DFT results

[DFT (PBEsol)] Sr2Ag (space group C2/m): electronic density of states near the Fermi level (within about 0.2 eV) = 0.738 states/eV per atom, Voigt–Reuss–Hill shear modulus = 10.23 GPa, E_VRH = 26.10 GPa, Poisson's ratio (Voigt–Reuss–Hill average) = 0.276, polycrystalline longitudinal sound velocity = 2.817 km s⁻¹, shear sound speed (polycrystalline) = 1.566 km s⁻¹